Calculated properties

Gd-doped monoclinic HfO₂ (P21/c) with Gd on 6.25% of cation sites and charge-compensating vacancies on 1.56% of O sites, in-plane lattice fixed to the polar phase's (001) plane at -3% biaxial strain, most stable orientation of this phase, one Hf₃₀Gd₂O₆₃ special quasirandom structure
functional: LDA
remark: not checked against measurements
relative energy (polar Pca2_1 film = 0): -14.1 meV per formula unit

aqueous oxidation of the Si-H bond of SiH(CH3)2-H (a cluster model of hydrogen-rich SiC or SiCO) by H2O2, +3 explicit H2O, 1 M etchant, 1-step oxidation
functional: ωB97M-V/SMD//B3LYP-D4
remark: this method missed its lab check
gas-phase electronic contribution to ΔG‡ at 25 °C: 78.5 kJ/mol
implicit solvation contribution to the free energy barrier at 25 °C: 25.2 kJ/mol
ZPE part of the Gibbs barrier (25 °C): -2.1 kJ/mol
thermal enthalpy contribution to the Gibbs free energy of activation at 25 °C: 0.7 kJ/mol
−TΔS contribution to ΔG‡ at 25 °C: 45.6 kJ/mol